Calculated properties

| crystal | symmetry | system | functional | result |
|---|---|---|---|---|
| WC-type molybdenum monocarbide | - | (0001) biaxial strain, ε = +0.75% | r²SCAN | average DOS within approximately ±0.2 eV of the Fermi level 0.201 states/eV per atom; mean Fermi speed 5.791 10⁵ m/s; E_strain 2.832 meV atom⁻¹; mean biaxial stress (tension positive) 5.738 GPa |
| ZnSnSb2 | I-42d | -1.5% uniaxial strain along [100] | BEEF-vdW | volume 33 Å3/atom |
| Zr6GaP2 | P-62m | -1.5% biaxial strain in the (0001) plane | HSE06 | calculated Eg 0.0 eV |
| HfIn₃Sc₃Se₈ | R3̄m, No. 166 | - | MACE-MPA-0 (machine-learned potential) | C44 18.87 GPa; Poisson's ratio (Voigt–Reuss–Hill average) 0.214; polycrystalline longitudinal sound velocity 3.510 km s⁻¹; vt (polycrystal) 2.117 km s⁻¹; Debye temperature derived from elastic moduli 231.6 K |